crystal; case; functional; minimum C(molecule)–W(surface) distance [Å]; height of the precursor Hf atom above the topmost heavy atom of the undisturbed layer [Å]; Bader net charge of the adsorbate [e]
clean W(110); "(cyclopentadienyl)tris(dimethylamido)hafnium adsorbed on a full inhibitor layer of 1,2,4-triazole (bound by triazole → C2H3N3*; 2.7 per nm²), less one molecule per cell,, 1.48 nm² cell"; r2SCAN+rVV10; 2.14; 2.1; -1.00